Computed values

rhombohedral AgNCO (space group R3̄) by SCAN+rVV10 (remark: doubtful: it includes the strain energy of another functional's geometry) → formation energy per atom 0.37 eV/atom
tetragonal Cs₄RhO₄(100) surface (space group I4/m), 8.6-Å-thick slab by PBEsol (remark: not the ground state) → highest spin magnetic moment among all atomic sites 1.329 μB
CuAuAgIn2 (space group P3m1) by BLYP (remark: doubtful) → near-Fermi-level density of states (DOS, window half-width ≈ 0.4 eV) 0.256 states/eV per atom
La4PdZn (space group P4/mcc), (101) surface, 4.7 Å film by WC → calculated band gap 0.00 eV
rhombohedral Te₃As₄ (space group R3̄m) by optB86b-vdW (remark: doubtful) → near-Fermi-level density of states (DOS, window half-width ≈ 0.4 eV) 0.241 states/eV per atom
tetragonal Ta₅VMo₄(110) surface (space group P4/mmm), 9.0-Å-thick slab by r2SCAN → near-Fermi-level density of states (DOS, window half-width ≈ 0.2 eV) 0.880 states/eV per atom
GeSiC (space group I41md), (110) surface, 7.1 Å film by PET-MAD-S 1.6 (machine-learned potential) → surface energy σ 1.72 J m-2
trigonal CsMgTlCl₆ (space group P312) by r2SCAN (remark: doubtful) → reciprocal of the direction-averaged inverse hole effective mass 8.552 m0
hexagonal CaLaPd₄Ga₂ (space group P6̄m2) by OFR2 → near-Fermi-level density of states (DOS, window half-width ≈ 0.2 eV) 0.503 states/eV per atom
tetragonal CaPdPtGe₂ (space group I4̄m2) by SevenNet-0 (machine-learned potential) → formation energy per atom -0.75 eV/atom
orthorhombic Ti₃Rh(001) surface (space group Cmcm), 13.1-Å-thick slab by r2SCAN → near-Fermi-level density of states (DOS, window half-width ≈ 0.2 eV) 1.051 states/eV per atom
HfZrCTe (space group P-3m1), (11-20) surface, 8.7 Å film by PBEsol → near-Fermi-level density of states (DOS, window half-width ≈ 0.2 eV) 0.553 states/eV per atom
tetragonal HfAgZn (space group P4/nmm) by MS0 → near-Fermi-level density of states (DOS, window half-width ≈ 0.2 eV) 0.479 states/eV per atom
monoclinic ordered Ta₀.₁₂₅Nb₀.₈₇₅As₀.₁₂₅P₀.₈₇₅ (space group P2), neutral niobium-site vacancy (V_Nb) (site 1 of 5), 32 atoms per supercell by rev-vdW-DF2 → near-Fermi-level density of states (DOS, window half-width ≈ 0.4 eV) 0.435 states/eV per atom
Au2In2SnBi (space group R3m) by r2SCAN+SOC → near-Fermi-level density of states (DOS, window half-width ≈ 0.2 eV) 0.334 states/eV per atom
orthorhombic Ge₇C (space group Pmm2), germanium-site manganese (Mn_Ge) (site 1 of 5), 1 out of 56 by r2SCAN+rVV10 → near-Fermi-level density of states (DOS, window half-width ≈ 0.4 eV) 0.084 states/eV per atom, spin polarization near E_F 21.47 %, net magnetic moment of the simulation cell (spin only) 3.4 μB, highest spin magnetic moment among all atomic sites 3.700 μB
BaSb2AlGaO7 (space group R3) by PBEsol → formation energy per atom -2.17 eV/atom
trigonal Cu₂Al(101̄0) surface (space group P3̄m1), 14.2-Å-thick slab by HISS → calculated band gap 0.00 eV
orthorhombic SrPb₃TiVO₈ (space group Amm2) by r2SCAN → net magnetic moment μ 0.07 μB/atom
tetragonal YHfGe (space group P4/nmm), neutral yttrium-site vacancy (V_Y), 24 atoms per supercell by PBEsol → near-Fermi-level density of states (DOS, window half-width ≈ 0.4 eV) 0.867 states/eV per atom
ScAuAg, (110) surface slab, film thickness ~7 Å by r2SCAN → near-Fermi-level density of states (DOS, window half-width ≈ 0.2 eV) 0.671 states/eV per atom
Ag2In (space group Pnma), (010) surface, 4.2 Å film by MS1 (remark: doubtful: it includes the strain energy of another functional's geometry) → surface energy σ 0.75 J m-2
trigonal InGa₂TeSe₂ (space group P3m1), neutral gallium-site vacancy (V_Ga) (next to 1 In and 3 Se), 48 atoms per supercell by MS0 (remark: doubtful) → net magnetic moment of the simulation cell (spin only) 0.957 μB
tetragonal Ca₂Au₄AgGa₃ (space group P4̄m2), gallium-site aluminum (Al_Ga) (8-fold site), doped with 16.7% aluminum by LDA → near-Fermi-level density of states (DOS, window half-width ≈ 0.4 eV) 0.430 states/eV per atom
Sr₃Au₂Ge₂, (001) surface slab, film thickness ~14 Å, plane indexed on the ordered lattice, Ba replacing the outermost Sr atoms by rev-vdW-DF2 → near-Fermi-level density of states (DOS, window half-width ≈ 0.2 eV) 0.895 states/eV per atom
La6GeTe5 (space group C2/m), (010) surface, 6.7 Å film by HSE06 → near-Fermi-level density of states (DOS, window half-width ≈ 0.2 eV) 0.383 states/eV per atom
monoclinic In₄Ga₃BP₈ (space group P2), neutral phosphorus-site vacancy (V_P) (site 3 of 4), supercell size: 32 atoms, reference: pure elements by MACE-MPA-0 (machine-learned potential) → formation enthalpy 1.40 eV
CuIn5S4Se4 (space group P-42m), neutral Se vacancy, 28-atom cell by DD-r2SCANH → calculated maximum gap around the Fermi energy 1.500 eV, calculated HOMO-LUMO gap 1.500 eV [experiment: CuIn5S4Se4 (phase not stated): band gap = 1.3 eV (film, spray-pyrolysed)]
orthorhombic AgCu₂Al (space group Pmmn) by PBEsol+D3(BJ) (remark: doubtful: it includes the strain energy of another functional's geometry) → formation energy per atom -0.10 eV/atom
monoclinic AuSn₄Sb(001) surface (space group C2/c), 5.9-Å-thick slab by HSE06 → near-Fermi-level density of states (DOS, window half-width ≈ 0.2 eV) 0.311 states/eV per atom
CoNi3Al3 (space group Imm2), (100) surface, 5.3 Å film by r2SCAN → near-Fermi-level density of states (DOS, window half-width ≈ 0.2 eV) 0.571 states/eV per atom, spin polarization near E_F -17.80 %, highest spin magnetic moment among all atomic sites 1.959 μB
Ba5Sr4 (space group I4/mmm), neutral Sr-on-Ba antisite (next to 4 Ba and 4 Sr), 27-atom cell, Ba-rich by r2SCAN+SOC (remark: doubtful: it includes the strain energy of another functional's geometry) → formation enthalpy -0.02 eV